Simulation summary

Calculations on Y substituting for In in a sheet of InCl3 (1 in 8) with HSE03 yield a theoretical widest gap in the density of states around EF of 5.144 eV and a theoretical E_gap (HOMO-LUMO) of 5.144 eV.